Computed values

According to HSE06 hybrid DFT, Rh3CuZn2(010) (Cmmm, #65) (thickness t = 18.9 Å) has a theoretical E_g of 0.0 eV. According to SG4, Zr2PdSi2(100) (Immm, #71) (thickness t = 7.6 Å) has a theoretical E_g of 0.0 eV.